Computed values

| Compound | Case | Method | Remark | Result |
|---|---|---|---|---|
| hydroxylated bixbyite In2O3(111) (3.4 bridging OH nm⁻²) | reaction O-H* + SiH2(NEt2)2 → O-SiH2(NEt2)* + HNEt2 (first ligand exchange), 1.78 nm² surface cell | rev-vdW-DF2//r2SCAN+rVV10 | not checked against measurements; a more strongly bound state lies off this path | energy of adsorption before reaction, with negative values for bound states -0.95 eV |
| Si(110), with one H on each top Si atom | etch step (*Si)(*SiH)2SiI + I2(g) → (*Si)(*SiH)SiI2 + *SiHI (I2 breaking the Si-Si chain bond), 1.25 nm² cell | r2SCAN+rVV10 | not checked against measurements | energy change on adsorption of the intact reactant (negative if bound) -0.43 eV; energy of reaction (infinitely separated reactants to product) 1.49 eV; product energy relative to the separated reactants at the best site found 0.84 eV |